First-principles data

r2SCAN+rVV10 run on NdSe(100) grown on BaZrO3(100) finished: closest atomic contact across the interface = 2.74 Å, interfacial dipole energy = 0.782 eV
r2SCAN+rVV10 run on SrAg5(11-21) grown on c-BN(100) finished: closest atomic contact across the interface = 2.22 Å